Mg6VO8 [Fm-3m, No. 225] by r²SCAN+U → B/G ratio 1.58, longitudinal sound velocity v_L 8.71 km s⁻¹, shear-wave speed c_s 5.11 km s⁻¹, average sound velocity 5.66 km s⁻¹, T_Debye 786 K, minimum lattice thermal conductivity 2.3 W m-1 K-1
Sr2Pt4As3 [I-4m2] by DFT (r2SCAN) (remark: metallic, and in good metals electrons carry most of the heat) → B/G ratio 4.66, longitudinal sound velocity v_L 3.68 km s⁻¹, shear-wave speed c_s 1.50 km s⁻¹, average sound velocity 1.70 km s⁻¹, T_Debye 185 K, minimum lattice thermal conductivity 0.49 W m-1 K-1
Zr3TiCu2 [P4mm, No. 99] by DFT (r2SCAN) (remark: metallic, and in good metals electrons carry most of the heat) → B/G ratio 2.39, longitudinal sound velocity v_L 5.18 km s⁻¹, shear-wave speed c_s 2.68 km s⁻¹, average sound velocity 3.00 km s⁻¹, T_Debye 340 K, minimum lattice thermal conductivity 0.85 W m-1 K-1
CaMgAu2 [P4/mmm, No. 123] by DFT (r2SCAN) (remark: metallic, and in good metals electrons carry most of the heat) → B/G ratio 2.67, longitudinal sound velocity v_L 3.37 km s⁻¹, shear-wave speed c_s 1.68 km s⁻¹, average sound velocity 1.89 km s⁻¹, T_Debye 205 K, minimum lattice thermal conductivity 0.50 W m-1 K-1
ZrCoRhAl [F-43m, No. 216] by DFT (r2SCAN) (remark: metallic, and in good metals electrons carry most of the heat) → B/G ratio 2.11, longitudinal sound velocity v_L 6.03 km s⁻¹, shear-wave speed c_s 3.25 km s⁻¹, average sound velocity 3.63 km s⁻¹, T_Debye 438 K, minimum lattice thermal conductivity 1.1 W m-1 K-1
Pb2CdO2Cl2 [C2/m] by r²SCAN+rVV10 → B/G ratio 2.28, longitudinal sound velocity v_L 2.87 km s⁻¹, shear-wave speed c_s 1.51 km s⁻¹, average sound velocity 1.69 km s⁻¹, T_Debye 181 K, minimum lattice thermal conductivity 0.43 W m-1 K-1
YCo2RuC [P4/mmm, No. 123] by DFT (r2SCAN) (remark: metallic, and in good metals electrons carry most of the heat) → B/G ratio 1.92, longitudinal sound velocity v_L 5.93 km s⁻¹, shear-wave speed c_s 3.29 km s⁻¹, average sound velocity 3.66 km s⁻¹, T_Debye 465 K, minimum lattice thermal conductivity 1.3 W m-1 K-1
matlockite-type SrBrF [P4/nmm] by DFT (r2SCAN) → B/G ratio 1.84, longitudinal sound velocity v_L 3.94 km s⁻¹, shear-wave speed c_s 2.21 km s⁻¹, average sound velocity 2.46 km s⁻¹, T_Debye 261 K, minimum lattice thermal conductivity 0.59 W m-1 K-1
SrMnTeO6 [P312, No. 149] by r²SCAN+U → B/G ratio 2.03, longitudinal sound velocity v_L 6.00 km s⁻¹, shear-wave speed c_s 3.27 km s⁻¹, average sound velocity 3.65 km s⁻¹, T_Debye 456 K, minimum lattice thermal conductivity 1.2 W m-1 K-1
Ca2Pd4ZnSi3 [P-4m2] by DFT (r2SCAN) (remark: metallic, and in good metals electrons carry most of the heat) → B/G ratio 3.91, longitudinal sound velocity v_L 4.93 km s⁻¹, shear-wave speed c_s 2.15 km s⁻¹, average sound velocity 2.43 km s⁻¹, T_Debye 278 K, minimum lattice thermal conductivity 0.76 W m-1 K-1
zinc-blende beryllium polonide by DFT (r2SCAN) → B/G ratio 1.46, longitudinal sound velocity v_L 3.68 km s⁻¹, shear-wave speed c_s 2.20 km s⁻¹, average sound velocity 2.43 km s⁻¹, T_Debye 247 K, minimum lattice thermal conductivity 0.52 W m-1 K-1
BaSrRhZn [R3m, No. 160] by r²SCAN+rVV10 (remark: metallic, and in good metals electrons carry most of the heat) → B/G ratio 2.93, longitudinal sound velocity v_L 2.71 km s⁻¹, shear-wave speed c_s 1.31 km s⁻¹, average sound velocity 1.48 km s⁻¹, T_Debye 136 K, minimum lattice thermal conductivity 0.28 W m-1 K-1